| crystal | space group | system | method | remark | surface energy γ [J m⁻²] | expt. |
|---|---|---|---|---|---|---|
| Al2Ga3Sb5(100) | I-4m2 | 8.8 Å slab | MACE-MPA-0+D3(BJ) (machine-learned potential) | - | 0.67 | - |
| As4Ga5P(11-20) | R3m | 7.9 Å slab | LDA | doubtful: it includes the strain energy of another functional's geometry | 0.82 | - |
| BaCl4Sr(101) | P4/mmm | 4.1 Å slab | PBEsol | - | 0.21 | - |
| CsBaI3 | Pnma | (100) surface, 9.1 Å film | r²SCAN | - | 0.13 | - |
| LaCu2Ge2 | I4/mmm | (100) surface, 4.2 Å film | PBE | doubtful: it includes the strain energy of another functional's geometry | 1.35 | - |
| GeO4Si(100) | P-421m | 8.7 Å slab | PBE | - | 0.85 | - |
| ZnAs | Pbca | (001) surface, 7.6 Å film | PBE+D3 | doubtful: it includes the strain energy of another functional's geometry | 0.67 | - |
| PaPt3(0001) | P63/mmc | 5.0 Å slab | PBEsol | - | 1.54 | - |
| 4H-Ag | P63/mmc | (0001) surface, 16.4 Å film | LDA | doubtful: it includes the strain energy of another functional's geometry | 1.16 | Ag (Fm-3m): mean surface energy = 1.14 J/m² |
| Mo2Si8TaW(010) | Cmm2 | 3.9 Å slab | revPBE | doubtful: it includes the strain energy of another functional's geometry | 2.26 | - |
| Sr2HfZrO6 | I4/m | (100) surface, 8.6 Å film | optB88-vdW | doubtful: it includes the strain energy of another functional's geometry | 1.50 | - |
| C3Nb4V2(110) | C2/m | 12.0 Å slab | r²SCAN | doubtful: it includes the strain energy of another functional's geometry | 3.19 | - |
| B1 HfN(001) | - | 13.6 Å slab | RPBE | doubtful: it includes the strain energy of another functional's geometry | 1.34 | - |
| C54 Si2Ti(010) | - | 12.3 Å slab | PBE | doubtful: it includes the strain energy of another functional's geometry | 1.91 | - |
| In2O3 | C2/m | (001) surface, 6.6 Å film | MACE-MPA-0 (machine-learned potential) | - | 0.72 | - |
| CoAg2Cu | Ama2 | (100) surface, 4.3 Å film | EAM (force field) | - | 1.14 | - |